Zn_Al at the Σ5(310)[001] STGB in NiAl (CsCl structure), solute coverage 3.86 atoms/nm² by r2SCAN + Landauer transport (remark: this method missed its lab check on pure metals' clean boundaries; may not be converged) => specific resistance added to the clean boundary's -0.035 fΩ m², specific resistance 0.540 fΩ m², mean electron reflection probability 35.1 %, Landauer conductance per area 0.6499 ×10¹⁵ S/m²
S at the Σ27 (115)[1-10] symmetric tilt grain boundary in fcc Cu, occupying Cu lattice sites, 3.01 solutes per nm² by PBEsol + Landauer transport (remark: the same calculation in r2SCAN missed its lab check on pure metals' clean boundaries; may depend on the cell's size; the solute changed the boundary's structure; may not be converged) => specific resistance added to the clean boundary's 0.236 fΩ m², specific resistance 0.358 fΩ m², mean electron reflection probability 28.8 %, Landauer conductance per area 0.8059 ×10¹⁵ S/m²
H-doped Σ11(113)[1-10] symmetric tilt grain boundary in bcc Mo, interstitial solute, 1.01×10¹⁴ atoms/cm² by LAK + Landauer transport (remark: the same calculation in r2SCAN missed its lab check on pure metals' clean boundaries; may not be converged) => specific resistance added to the clean boundary's -0.007 fΩ m², specific resistance 0.903 fΩ m², mean electron reflection probability 51.5 %, Landauer conductance per area 0.5701 ×10¹⁵ S/m²
Zn-decorated Σ7 (21-30)[0001] STGB of HCP Ru, occupying Ru lattice sites, 3.28 solutes per nm² by r2SCAN + Landauer transport (remark: this method missed its lab check on pure metals' clean boundaries; may not be converged) => specific resistance added to the clean boundary's 0.219 fΩ m², specific resistance 0.795 fΩ m², mean electron reflection probability 53.8 %, Landauer conductance per area 0.6766 ×10¹⁵ S/m²
Mo_Sc substitution at the Σ5 (210)[001] STGB in Cu3Au-type Al3Sc, solute coverage 0.89 atoms/nm² by PBEsol + Landauer transport (remark: the same calculation in r2SCAN missed its lab check on pure metals' clean boundaries; may not be converged) => specific resistance added to the clean boundary's 0.17 fΩ m², specific resistance 1.65 fΩ m², mean electron reflection probability 48.8 %, Landauer conductance per area 0.2960 ×10¹⁵ S/m²
substitutional Co on Al sites at the Σ3 (111)[1-10] STGB in CsCl-structured RuAl, solute coverage 3.24 atoms/nm² by PBEsol + Landauer transport (remark: the same calculation in r2SCAN missed its lab check on pure metals' clean boundaries; what a magnetic solute adds depends strongly on the functional; the functionals differ on the solute's moment; may not be converged) => specific resistance added to the clean boundary's 0.45 fΩ m², specific resistance 1.95 fΩ m², mean electron reflection probability 73.0 %, Landauer conductance per area 0.3746 ×10¹⁵ S/m²
Cl at the Σ9 (221)[1-10] symmetric tilt grain boundary in fcc Ir, occupying Ir lattice sites, 2.25 solutes per nm² by PBEsol+SOC + Landauer transport (remark: the same calculation in r2SCAN missed its lab check on pure metals' clean boundaries; may not be converged) => specific resistance added to the clean boundary's 0.062 fΩ m², specific resistance 0.734 fΩ m², mean electron reflection probability 57.9 %, Landauer conductance per area 0.7888 ×10¹⁵ S/m²
Ru substituting for Ti at the (011) twin boundary in C54 TiSi2, 3.53 solute atoms per nm², with a the shortest axis and c the longest by LAK + Landauer transport (remark: the same calculation in r2SCAN missed its lab check on pure metals' clean boundaries; the solute hardly binds there; the solute's site lies off the boundary plane; may not be converged) => specific resistance added to the clean boundary's 1.93 fΩ m², specific resistance 2.75 fΩ m², mean electron reflection probability 62.8 %, Landauer conductance per area 0.2287 ×10¹⁵ S/m²
S solute at the fcc Rh Σ3 (112)[1-10] STGB, interstitial solute, 2.83×10¹⁴ atoms/cm² by r2SCAN + Landauer transport (remark: this method missed its lab check on pure metals' clean boundaries; the functionals differ widely on the added resistance; may not be converged) => specific resistance added to the clean boundary's 0 fΩ m², specific resistance 0.367 fΩ m², mean electron reflection probability 45.9 %, Landauer conductance per area 1.250 ×10¹⁵ S/m²